Calculated properties

When InScO3 in P63/mmc (+1.5% biaxial strain in the (0001) plane) is calculated with MACE-MPA-0 (machine-learned potential), the strain-induced change in total energy is 5.478 meV atom⁻¹ and the average in-plane stress (σxx + σyy)/2 (tensile > 0) is 4.317 GPa.
When β-Si3N4 in P63/m (+2.25% uniaxial strain along [0001], other dimensions held) is calculated with PET-OMAD-S+D3(BJ) (machine-learned potential), the strain-induced change in total energy is 8.150 meV atom⁻¹ and the uniaxial stress (+ tensile, − compressive) is 10.86 GPa.
When CdHgSe2 in P3m1 (-2.4% uniaxial strain along [1-100]) is calculated with PET-OMAD-S (machine-learned potential), the strain-induced change in total energy is 1.830 meV atom⁻¹ and the uniaxial stress (+ tensile, − compressive) is -0.855 GPa.
When tetragonal SnGeC14 in P-4m2, no. 115 (+1% biaxial strain in the (001) plane, other dimensions held) is calculated with RPBE+D3, the strain-induced change in total energy is 3.148 meV atom⁻¹ and the average in-plane stress (σxx + σyy)/2 (tensile > 0) is 6.824 GPa.
When Cd3MgSn2O8 in Pm (-1% biaxial strain in the (100) plane) is calculated with GGA-PBEsol, the strain-induced change in total energy is 2.012 meV atom⁻¹ and the average in-plane stress (σxx + σyy)/2 (tensile > 0) is -2.466 GPa.
When orthorhombic Li4CaB2O6 in Pnnm, no. 58 (-1.5% biaxial strain in the (100) plane) is calculated with PET-MAD-S 1.6 (machine-learned potential), the strain-induced change in total energy is 1.757 meV atom⁻¹ and the average in-plane stress (σxx + σyy)/2 (tensile > 0) is -1.902 GPa.
When trigonal Mo3ReS6Se2 in P3m1, no. 156 (+4.5% biaxial strain in the (0001) plane) is calculated with PBE+D3(BJ), the strain-induced change in total energy is 41.22 meV atom⁻¹ and the average in-plane stress (σxx + σyy)/2 (tensile > 0) is 7.656 GPa.
When monoclinic Cd4ZnSeS4 in Cm, no. 8 (-1.2% uniaxial strain along [010]) is calculated with GGA-PBEsol, the strain-induced change in total energy is 0.662 meV atom⁻¹ and the uniaxial stress (+ tensile, − compressive) is -0.666 GPa.
We ran GFN1-xTB (tight binding) on hexagonal WMoS4 in P-6m2, no. 187 (+1% uniaxial strain along [11-20]) (remark: doubtful: it relaxed to a cell whose proportions differ from the given one's by over 8%) and found that its strain-induced change in total energy is 0.862 meV atom⁻¹ and its uniaxial stress (+ tensile, − compressive) is 1.594 GPa.
When CuPt-ordered InGaSb2 in R3m (+2% biaxial strain in the (0001) plane, other dimensions held) is calculated with LDA, the strain-induced change in total energy is 8.712 meV atom⁻¹ and the average in-plane stress (σxx + σyy)/2 (tensile > 0) is 2.148 GPa.
When trigonal Ga3AlN2P2 in P3m1, no. 156 (-2% biaxial strain in the (11-20) plane) is calculated with PET-OMat-S (machine-learned potential), the strain-induced change in total energy is 8.973 meV atom⁻¹ and the average in-plane stress (σxx + σyy)/2 (tensile > 0) is -4.472 GPa.
When orthorhombic Al3InP4 in Amm2, no. 38 (+2.25% uniaxial strain along [100]) is calculated with PET-OMat-S (machine-learned potential), the strain-induced change in total energy is 3.649 meV atom⁻¹ and the uniaxial stress (+ tensile, − compressive) is 2.340 GPa.